Calculated properties

The band of the rock of CH3 bonded to N (the 2nd highest in wavenumber of 3 such; 3 modes per cell) at the reacting site after the step Ge-O-H* + Hf(NMe2)4 → Ge-O-Hf(NMe2)3* + HNMe2 (earlier: GeCl4 binds at O-H and loses Cl as HCl, then H2O replaces the grafted group's Cl with OH, releasing HCl (three times)) on α-cristobalite SiO$_{2}$(101) surface with 4.9 single silanol groups per nm² (lateral cell size 1.6 nm²) was studied in r²SCAN+rVV10 (remark: such values missed their lab check in r2SCAN+rVV10; the product may have lower forms), where its minimum harmonic wavenumber among the band's modes equals 1148 cm^-1 and its ν̃_harm of the band's highest-wavenumber component equals 1157 cm^-1.
Within r²SCAN+rVV10, the band of the bend of SiH bonded to three Si (6 modes per cell) at the reacting site after the step Si-H* + Mo(NtBu)2(NMe2)2 → Si-Mo(NtBu)2(NMe2)* + HNMe2 on H/Si(100)-(2×1) at 1 ML coverage (one H on each dimerized Si) (lateral cell size 1.2 nm²) (remark: the product may have lower forms) is found to have a minimum harmonic wavenumber among the band's modes of 595 cm^-1 and a ν̃_harm of the band's highest-wavenumber component of 650 cm^-1.
Within r²SCAN+rVV10, the band of the rock of CH3 bonded to Si (the highest in wavenumber of 3 such; 3 modes per cell) at the reacting site after the step O-H* + SiMe3(NMe2) → O-SiMe3* + HNMe2 on hydroxylated α-Al$_{2}$O$_{3}$(1-102) (4.1 terminal OH/nm², 4.1 bridging OH/nm²) (lateral cell size 1.2 nm²) (remark: such values missed their lab check in r2SCAN+rVV10; the product may have lower forms) is found to have a minimum harmonic wavenumber among the band's modes of 842 cm^-1, a ν̃_harm of the band's highest-wavenumber component of 859 cm^-1, an ω$_{harm}$ for an E-field along the surface normal of 848 cm^-1 and a harmonic wavenumber for an electric field parallel to the surface of 854 cm^-1.